Calculated properties

Compound; Symmetry; Case; Method; Remark; Result
Mg4SnW2O12; R-3; -; r2SCAN meta-GGA; -; "electronic permittivity 4.37; lowest optical vibration at Γ 123 cm⁻¹; highest vibration at Γ, with the longitudinal shift 838 cm⁻¹"
Cu2InAlSe4; I-4; -; HSE06 hybrid DFT; -; computed band gap 1.47 eV
Li2Zn4W4SiO16F6; C2/m; -; r2SCANh; -; "computed least direct gap 4.54 eV; computed band gap with spin-orbit coupling 4.42 eV; density 6.49 g/cm³; energy above competing phases 26 meV/atom"
NbZnSi; Cmcm, orthorhombic; -; r2SCAN+D4; -; net magnetic moment 0.00 μB per atom
Mg2MnPd3Te3; Imm2; -; r2SCAN meta-GGA; -; bulk modulus 86 GPa
CuCl₃; P1̄, triclinic; -; r2SCAN+U+rVV10; -; net magnetic moment 0.00 μB per atom
InGa₅N₆; Pmc2₁, orthorhombic; temperature: 300, bands: hse06, carriers: holes, doping: 19; phonons at Γ and the response to a field (r2SCAN); -; "static permittivity, as AMSET was given it 10.5; polar phonon's effective energy 85 meV"
Zn2Ge2AsP3; C2; (30-1) surface; r2SCAN meta-GGA; -; surface energy 0.87 J/m²
NaSrCaGeN₃; C2/m, monoclinic; -; r2SCAN meta-GGA; -; formation energy -0.71 eV per atom
CaTaSi₄C₂N₅; Cmc2₁, orthorhombic; -; r2SCAN meta-GGA; -; net magnetic moment 0.00 μB per atom
CaPbSnTe₃; Imm2, orthorhombic; temperature: 300; DFT (PBEsol); -; "lattice thermal conductivity in its best direction at 300 K by the Boltzmann equation in PBEsol 2.95 W/(m K); mean lattice thermal conductivity with one isotope of each element at 300 K by the Boltzmann equation in PBEsol 1.84 W/(m K); share of the heat-carrying phonons' scattering that is by four-phonon collisions at 300 K by the Boltzmann equation in PBEsol 17.8 %; free path beyond which half of the heat is carried at 300 K by the Boltzmann equation in PBEsol 12.8 nm; lattice thermal conductivity along a at 300 K by the Boltzmann equation in PBEsol 1.33 W/(m K); lattice thermal conductivity along b at 300 K by the Boltzmann equation in PBEsol 2.95 W/(m K)"
Ag₂MgSnTe₄; I4̄2m, tetragonal; -; r2SCAN meta-GGA; -; formation energy -0.38 eV per atom
RbGdTi₂O₆; Cmc2₁, orthorhombic; -; a learned potential, harmonic, on a structure that the potential relaxed and DFT didn't; -; "lowest optical phonon at Γ (negative if imaginary) by a learned potential 84 cm⁻¹; highest phonon at Γ without the LO shift by a learned potential 827 cm⁻¹; lowest phonon among the waves that double the cell (negative if imaginary) by a learned potential 66 cm⁻¹; most imaginary phonon (negative, or 0 if there is none) by a learned potential 0 cm⁻¹; top of the phonon spectrum by a learned potential 864 cm⁻¹; mean phonon frequency by a learned potential 341 cm⁻¹"
Na6Cu3Ti2SnO12; C2/m; -; r2SCAN meta-GGA; -; lowest optical vibration at Γ 119 cm⁻¹
Hg₃Zn₄Se₇; P6₃, hexagonal; temperature: 900, bands: hse06, carriers: electrons, doping: 19; phonons at Γ and the response to a field (r2SCAN); -; "static permittivity, as AMSET was given it 13.8; polar phonon's effective energy 18 meV"
ordered HgSe₀.₇₅S₀.₂₅(120); Pmn2₁, orthorhombic; -; r2SCAN+rVV10; perhaps lowered by a distortion; surface energy 0.25 J/m²
Ba₄Ga₁₀Sn₁₃; I4̄3m, cubic; -; r2SCAN meta-GGA; -; "density 6.00 g/cm³; energy above competing phases -4 meV/atom; cohesive energy 3.26 eV/atom; states at Fermi level 0.48 per eV per atom"
Be3V2O8; C2; temperature: 300; Boltzmann equation in the hybrid HSE06; -; "mean lattice thermal conductivity at 300 K by the Boltzmann equation in HSE06 10.56 W/(m K); lattice thermal conductivity in HSE06 at 300 K in the worst direction 8.40 W/(m K); ratio of the best direction's lattice thermal conductivity to the worst's at 300 K by the Boltzmann equation in HSE06 1.68; mean width of the phonons, as a share of their frequency, at 300 K by the Boltzmann equation in HSE06 1.44 %; share of the lattice thermal conductivity that is tunnelling between modes at 300 K by the Boltzmann equation in HSE06 3.07 %"
DyCu₂Si₂; I4/mmm, tetragonal; -; DFT (PBEsol); -; "phonon-limited resistivity at 300 K along the best direction 8.67 μΩ cm; ratio of the highest to the lowest resistivity by direction 1.10; phonon-limited resistivity at 77 K by Ziman's formula 1.28 μΩ cm; rise of the phonon-limited resistivity with temperature at 300 K 0.383 % per K; Drude lifetime of the electrons at 300 K 19.6 fs; plasma energy in PBEsol 5.21 eV"
ThTeS; R3m, rhombohedral; -; r2SCAN with the gap of HSE06, with independent particles; -; "highest principal long-wave refractive index 2.89; energy of the single oscillator that stands for its dispersion 4.7 eV"
Rb2Ba2Mg7Ga4F24; Fd-3m; (111) surface; r2SCAN meta-GGA; may be polar; surface energy 0.61 J/m²
tolbachite (CuCl₂); -; -; r2SCAN+rVV10; -; bulk modulus 23 GPa
Cu₂TiSe₃; C2/m, monoclinic; -; HSE06 hybrid DFT; -; computed band gap 0.96 eV
PbSi₂O₆; P4₂/mnm, tetragonal; -; r2SCAN+rVV10; -; "shear modulus 124 GPa; Young's modulus 319 GPa"